Calculated properties

Crystal; Symmetry; Functional; Remark; Formation energy [eV per atom]
Fe3 Pd1 Pt1; P4mm; MACE-MPA-0 (machine-learned potential); -; -0.09
EuYPt; Pnma; PBE+U; -; -0.81
perovskite TlMnF3; -; DFT (PBE); not the ground state; -2.15
Ca1 Cu2 O8 Sb2 Sr2; I4/mmm; PBE+D3(BJ); -; -1.69